RPBE gives a Si dangling bond (backed by three Si) near the interface of SiO2 on Si(001) (model 3) (0.8 Å into the Si from interface 2, total charge 0, reaction: Si• + H2 → Si-H + H) (remark: one path at one site in one model; the end was held apart, and is no minimum; the same calculation in HSE06 missed its lab check) a reaction energy ΔE_r (E_FS − E_IS) of 1.22 eV.
LC-ωPBE predicts that a near-interface Ga dangling bond with three N back-bonds at Si₃N₄/GaN(11̄00) (0.7 Å into the GaN from interface 1, total charge 0, reaction: Ga• + H2 → Ga-H + H) (remark: one path at one site in one model; the end was held apart, and is no minimum; not checked against measurements) has a reaction energy ΔE_r (E_FS − E_IS) of 0.98 eV.
RPBE gives a near-interfacial regular In-O bond in model 2 of the amorphous SiO₂/InGaZnO₄ stack, both layers being amorphous (0.4 Å into the amorphous SiO2 from interface 1, total charge 0, reaction: In-O + H2O → In-OH + H-O) (remark: one path at one site in one model; the bonds that change differ from those named; an end point may not be fully relaxed; the path dips below its end; the start differs between HSE06 and r2SCAN; not checked against measurements) a reaction energy ΔE_r (E_FS − E_IS) of 1.22 eV.